Crystal & Symmetry & System & Method & Result & measured \\
\hline
CuYBC & #129 & Ni_Cu, substituted fraction x = 1/8 & r2SCAN+rVV10 & DOS within ~0.4 eV of EF 0.284 states/eV per atom & - \\
SnInSb & #156 & - & r²SCAN & DOS within ~0.4 eV of EF 0.379 states/eV per atom & - \\
karelianite (vanadium trioxide) & - & - & GGA-PBEsol & DOS within ~0.4 eV of EF 0.514 states/eV per atom; spin polarisation near the Fermi level 22.34 %; largest atomic spin magnetic moment 0.868 Bohr magnetons & ordered moment = 1.2 μB (for V) \\
Mg2FeRh4Ge & P4/mmm & - & r²SCAN & DOS within ~0.4 eV of EF 0.238 states/eV per atom; spin polarisation near the Fermi level -0.91 %; largest atomic spin magnetic moment 3.538 Bohr magnetons & - \\
Pd20Te7 & R-3 & Sn substituting for Pd (site 1 of 4), 1 in 20 & GGA-PBEsol & DOS within ~0.4 eV of EF 0.475 states/eV per atom & - \\
AlZr₃N & #63 & - & OFR2 & DOS within ~0.4 eV of EF 0.593 states/eV per atom & - \\
Ga₂Pd₅YLa & #123 & Cd_Ga, substituted fraction x = 1/8 & r²SCAN & DOS within ~0.4 eV of EF 0.479 states/eV per atom & - \\
Al₂Nb₇HfC₆ & #156 & - & rMS-RPBEl & DOS within ~0.4 eV of EF 0.243 states/eV per atom & - \\